Simulation summary

Within r2SCAN+rVV10, a free-standing (101) film of 5 cation layers cut from tetragonal (P42/nmc) HfO2 (indexed on a 3.6 × 3.6 × 5.2 Å cell, with 4 HF taken up on each face per 45 Å² cell) (remark: not checked against measurements; it may have no barrier to the lower form; sensitive to the arrangement of H; only metastable) is found to have an average metal–oxygen bond distance for O bonded to 3 cations on the side with the lower vacuum level of 2.09 Å, an average QTAIM atomic charge of O coordinated to 3 cations at the surface with the lower vacuum level of -1.30 e, an average metal–oxygen bond distance for O bonded to 4 cations on the side with the lower vacuum level of 2.20 Å, an average QTAIM atomic charge of O coordinated to 4 cations at the surface with the lower vacuum level of -1.34 e, an avg. bond length of H2O bound to 1 cation (lower-E_vac face) of 2.34 Å and a mean Bader charge on H2O coordinated to 1 cation on the lower-vacuum-level side of 0.04 e.
a Pca2_1 Hf0.5Zr0.5O2 (111) slab in vacuum (5 cation layers) (c as the polar axis, Hf layers alternating with Zr layers, each surface carrying 6 adsorbed H2O per 45 Å²) was studied in r2SCAN+rVV10 (remark: not checked against measurements), where its average M–O_3c bond length on the positive polar face equals 2.11 Å, its average q_Bader of O bound to 3 cations (P+ face) equals -1.32 e, its average M–O_4c bond length on the positive polar face equals 2.19 Å, its average q_Bader of O bound to 4 cations (P+ face) equals -1.34 e, its average M–OH bond length for OH attached to 1 metal center at the P+ surface equals 2.18 Å and its mean q_Bader of OH bound to 1 cation (P+ surface) equals -0.70 e.
a freestanding (111)-oriented cubic Fm-3m ZrO2 thin film with a thickness of 5 cation layers (each surface carrying 4 added H2O per 45 Å²) was studied in r2SCAN+rVV10 (remark: not checked against measurements; the film left that phase as it relaxed, and what it became depends on the search), where its average bond length d_avg of surface O coordinated to 3 metal atoms equals 2.07 Å, its average Bader charge on surface O atoms bonded to 3 cations equals -1.29 e, its average bond length d_avg of surface O coordinated to 4 metal atoms equals 2.25 Å, its average Bader charge on surface O atoms bonded to 4 cations equals -1.33 e, its avg. M–OH bond length (surface OH, bound to 1 cation) equals 2.12 Å and its average Bader charge of surface OH bonded to 1 cation equals -0.70 e.